DFT (PBEsol) gives LiNi2Al3 [P-3m1] a line resistivity at 8 nm linewidth and 300 K (square cross-section) of 20.5 μΩ-cm and a phonon-limited mass resistivity at room temperature of 38.9 μΩ cm g/cm³.

DFT (PBEsol) predicts that hexagonal LiScB₂C₂ [P6̄m2, no. 187] has a line resistivity at 8 nm linewidth and 300 K (square cross-section) of 23.3 μΩ-cm.

DFT (PBEsol) gives tetragonal BaPtSn$_3$ [I4mm, tetragonal] a line resistivity at 8 nm linewidth and 300 K (square cross-section) of 40.4 μΩ-cm.

DFT (PBEsol) gives V$_2$CP MAX phase a line resistivity at 8 nm linewidth and 300 K (square cross-section) of 29.1 μΩ-cm.

DFT (PBEsol) gives tetragonal SrSnAs [P4/nmm, tetragonal] a line resistivity at 8 nm linewidth and 300 K (square cross-section) of 59.6 μΩ-cm.

DFT (PBEsol) predicts that trigonal LaAl$_2$Si$_2$ [P$\bar{3}$m1, trigonal] has a line resistivity at 8 nm linewidth and 300 K (square cross-section) of 25.6 μΩ-cm.

DFT (PBEsol) gives rhombohedral Li$_3$NiSi [R3m, rhombohedral] a line resistivity at 8 nm linewidth and 300 K (square cross-section) of 17.3 μΩ-cm.

DFT (PBEsol) gives hexagonal LiB (lithium monoboride) [P6$_3$/mmc, hexagonal] a line resistivity at 8 nm linewidth and 300 K (square cross-section) of 9.8 μΩ-cm.

DFT (PBEsol) gives CrB-type SrGe [Cmcm] a line resistivity at 8 nm linewidth and 300 K (square cross-section) of 37.0 μΩ-cm.

DFT (PBEsol) predicts that tetragonal BaIn$_4$ [I4/mmm, tetragonal] has a line resistivity at 8 nm linewidth and 300 K (square cross-section) of 54.9 μΩ-cm.

DFT (PBEsol) predicts that orthorhombic LaThSi$_2$ [Cmcm, orthorhombic] has a line resistivity at 8 nm linewidth and 300 K (square cross-section) of 51.2 μΩ-cm.

DFT (PBEsol) predicts that tetragonal TaIr$_2$Zn [I4/mmm, tetragonal] has a line resistivity at 8 nm linewidth and 300 K (square cross-section) of 6.4 μΩ-cm.

DFT (PBEsol) predicts that Ni3InGa2 [P6/mmm] has a line resistivity at 8 nm linewidth and 300 K (square cross-section) of 7.8 μΩ-cm.

DFT (PBEsol) predicts that hexagonal Ni$_3$Sb [P6$_3$/mmc, hexagonal] has a line resistivity at 8 nm linewidth and 300 K (square cross-section) of 16.0 μΩ-cm.

DFT (PBEsol) gives hexagonal ScBeC [P6$_3$/mmc, hexagonal] a line resistivity at 8 nm linewidth and 300 K (square cross-section) of 22.3 μΩ-cm.

DFT (PBEsol) predicts that tetragonal Pd$_2$AuIn [I4/mmm, tetragonal] has a line resistivity at 8 nm linewidth and 300 K (square cross-section) of 12.5 μΩ-cm.

DFT (PBEsol) predicts that hexagonal HfBeB [P6$_3$/mmc, hexagonal] has a line resistivity at 8 nm linewidth and 300 K (square cross-section) of 22.0 μΩ-cm.

DFT (PBEsol) predicts that cubic V$_7$Pt [Pm$\bar{3}$, cubic] has a line resistivity at 8 nm linewidth and 300 K (square cross-section) of 66.9 μΩ-cm.

DFT (PBEsol) predicts that YPt2 [Cmcm] has a line resistivity at 8 nm linewidth and 300 K (square cross-section) of 20.8 μΩ-cm.

DFT (PBEsol) gives BaGa4 [I4/mmm] a line resistivity at 8 nm linewidth and 300 K (square cross-section) of 37.2 μΩ-cm.

DFT (PBEsol) gives ScTa2C3 [P-3m1] a line resistivity at 8 nm linewidth and 300 K (square cross-section) of 33.1 μΩ-cm.

DFT (PBEsol) gives LaZn2Ga2 [I4/mmm] a line resistivity at 8 nm linewidth and 300 K (square cross-section) of 30.9 μΩ-cm.

DFT (PBEsol) predicts that tetragonal Ir$_3$AgZn$_2$Al$_2$ [P4/mmm, tetragonal] has a line resistivity at 8 nm linewidth and 300 K (square cross-section) of 22.0 μΩ-cm.

DFT (PBEsol) gives LiMg3InAl [P4mm] a line resistivity at 8 nm linewidth and 300 K (square cross-section) of 14.9 μΩ-cm.

DFT (PBEsol) gives WB2 [Pmmn] a line resistivity at 8 nm linewidth and 300 K (square cross-section) of 24.6 μΩ-cm.

DFT (PBEsol) predicts that tetragonal CaNiCuP$_2$ [I$\bar{4}$m2, tetragonal] has a line resistivity at 8 nm linewidth and 300 K (square cross-section) of 30.6 μΩ-cm.

DFT (PBEsol) gives rhombohedral Zr$_2$B$_2$S [R$\bar{3}$m, rhombohedral] a line resistivity at 8 nm linewidth and 300 K (square cross-section) of 26.4 μΩ-cm.

DFT (PBEsol) predicts that NaSrHg2Pb2 [P-6m2] has a line resistivity at 8 nm linewidth and 300 K (square cross-section) of 38.9 μΩ-cm.

DFT (PBEsol) predicts that orthorhombic Ti$_3$C$_2$ [Immm, orthorhombic] has a line resistivity at 8 nm linewidth and 300 K (square cross-section) of 26.8 μΩ-cm.